Calculated properties

BiGaInI (#186), (10-10) facet, 13.2 Å slab
functional: PBE+D3
remark: doubtful: it includes the strain energy of another functional's geometry
E_surf: 0.25 J m⁻²

Ti2VN3 (I4/mmm), (001) surface, 6.3 Å film
functional: r²SCAN
E_surf: 1.21 J m⁻²